Calculations on Pt3TlGa2 (P6/mmm, hexagonal) with PBE yield a crystal density of 13.82 g/cm3, a signed distance to the hull of all other phases (positive above) of 134 meV/atom, an atomization energy per atom of 4.33 eV per atom and an electronic density of states at the Fermi level N(E_F) of 0.43 per eV per atom.
Calculations on rubidium iodate (RbIO3) (R3m, rhombohedral) with r2SCAN yield a crystal density of 4.62 g/cm3, a signed distance to the hull of all other phases (positive above) of -115 meV/atom and an atomization energy per atom of 3.11 eV per atom. Experiment gives it a density of 4.56 g/cm³.
With rev-vdW-DF2, we obtain for CaTiBr6 (C2) a crystal density of 3.79 g/cm3.
With r2SCAN, we obtain for LaAcAl2O6 (Fm-3m, cubic) a crystal density of 7.65 g/cm3, a signed distance to the hull of all other phases (positive above) of 7 meV/atom and an atomization energy per atom of 6.77 eV per atom.
With r2SCAN, we obtain for TaCoAs (Pnma, orthorhombic) a crystal density of 12.64 g/cm3, an atomization energy per atom of 5.56 eV per atom and an electronic density of states at the Fermi level N(E_F) of 0.40 per eV per atom.
With r2SCAN, we obtain for PrSmThAl4 (Imm2) a crystal density of 5.78 g/cm3, a signed distance to the hull of all other phases (positive above) of 25 meV/atom and an electronic density of states at the Fermi level N(E_F) of 0.53 per eV per atom.
With r2SCAN, we obtain for LiCuSb (F-43m) a crystal density of 5.89 g/cm3, a signed distance to the hull of all other phases (positive above) of 1 meV/atom, an atomization energy per atom of 3.02 eV per atom and an electronic density of states at the Fermi level N(E_F) of 0.37 per eV per atom.
Calculations on HfFeSb (F-43m, cubic) with r2SCAN yield a crystal density of 10.30 g/cm3, a signed distance to the hull of all other phases (positive above) of 82 meV/atom, an atomization energy per atom of 4.86 eV per atom and an electronic density of states at the Fermi level N(E_F) of 0.39 per eV per atom.
Calculations on Tl2TiTeO6 (R3, rhombohedral) with rev-vdW-DF2 yield a crystal density of 6.49 g/cm3 and a signed distance to the hull of all other phases (positive above) of -26 meV/atom.
With r2SCAN, we obtain for L12 TiPd3 (Pm-3m) a crystal density of 10.32 g/cm3, a signed distance to the hull of all other phases (positive above) of 9 meV/atom, an atomization energy per atom of 4.89 eV per atom and an electronic density of states at the Fermi level N(E_F) of 0.30 per eV per atom.
With PBEsol, we obtain for BaPd2Si (Pnma, orthorhombic) a crystal density of 7.08 g/cm3 and an electronic density of states at the Fermi level N(E_F) of 0.33 per eV per atom.
Calculations on KAc4AsTe4 (R-3m) with r2SCAN yield a crystal density of 6.67 g/cm3, a signed distance to the hull of all other phases (positive above) of 12 meV/atom, an atomization energy per atom of 4.48 eV per atom and an electronic density of states at the Fermi level N(E_F) of 0.33 per eV per atom.
With r2SCAN, we obtain for Mg3Zn2F10 (C2/m, monoclinic) a crystal density of 3.83 g/cm3, a signed distance to the hull of all other phases (positive above) of 20 meV/atom and an atomization energy per atom of 4.44 eV per atom.
Calculations on PbLu3V4O16 (I-42d, tetragonal) with r2SCAN yield a crystal density of 6.32 g/cm3 and an atomization energy per atom of 6.23 eV per atom.
Calculations on Rb2CaMgCl6 (P-3m1, trigonal) with r²SCAN+rVV10 yield a crystal density of 2.62 g/cm3, a signed distance to the hull of all other phases (positive above) of 41 meV/atom and an atomization energy per atom of 3.78 eV per atom.
With r2SCAN, we obtain for LiPdH (P4/mmm) a crystal density of 6.34 g/cm3, a signed distance to the hull of all other phases (positive above) of -6 meV/atom, an atomization energy per atom of 3.09 eV per atom and an electronic density of states at the Fermi level N(E_F) of 0.17 per eV per atom.
With r2SCAN, we obtain for ThCo2GaGe (P4/nmm, tetragonal) a crystal density of 9.90 g/cm3, a signed distance to the hull of all other phases (positive above) of 49 meV/atom, an atomization energy per atom of 4.88 eV per atom and an electronic density of states at the Fermi level N(E_F) of 0.88 per eV per atom.
Calculations on RbSrBr3 (Pnma, orthorhombic) with r²SCAN+rVV10 yield a crystal density of 3.66 g/cm3, a signed distance to the hull of all other phases (positive above) of 27 meV/atom and an atomization energy per atom of 3.69 eV per atom.
Calculations on In(OH)3 (R-3) with r2SCAN yield a crystal density of 4.34 g/cm3, a signed distance to the hull of all other phases (positive above) of -26 meV/atom and an atomization energy per atom of 3.93 eV per atom. Experiment gives In(OH)3 (cubic, Im-3) a density of 4.4 g/cm³ (298 K).
With r2SCAN, we obtain for Li2PdO2 (Immm, orthorhombic) a crystal density of 4.89 g/cm3, a signed distance to the hull of all other phases (positive above) of -37 meV/atom and an atomization energy per atom of 4.08 eV per atom. Experimentally, it has a density of 4.85 g/cm³ (Li2CuO2 type, single crystal, X-ray density, single-crystal X-ray diffraction).
With r2SCAN, we obtain for TbNi2B5C (Imm2, orthorhombic) a crystal density of 7.09 g/cm3 and an electronic density of states at the Fermi level N(E_F) of 0.182 per eV per atom.
Calculations on Rb3Cu3Sb2 (R-3m) with r²SCAN+rVV10 yield a crystal density of 4.74 g/cm3, a signed distance to the hull of all other phases (positive above) of 97 meV/atom and an atomization energy per atom of 2.81 eV per atom.
Calculations on CsYRu4As4 (P4/mmm, tetragonal) with PBE yield a crystal density of 7.14 g/cm3, a signed distance to the hull of all other phases (positive above) of 16 meV/atom, an atomization energy per atom of 4.93 eV per atom and an electronic density of states at the Fermi level N(E_F) of 0.45 per eV per atom.
With r2SCAN, we obtain for Rh4Ir2P (P4/mmm, tetragonal) a crystal density of 13.99 g/cm3, a signed distance to the hull of all other phases (positive above) of 152 meV/atom, an atomization energy per atom of 5.85 eV per atom and an electronic density of states at the Fermi level N(E_F) of 1.10 per eV per atom.